Calculated properties

compound, space group, theory, result
Sr2GeAs2, P21/c, r²SCAN+rVV10, band-gap shift per unit pressure -6.7 meV/GPa; calculated dE_g/d ln V 0.29 eV; calculated a_V (lowest direct gap) 0.84 eV; bulk modulus 43.6 GPa
CoPa2SnO8, Cmmm, HSE06, calculated band-gap energy 4.22 eV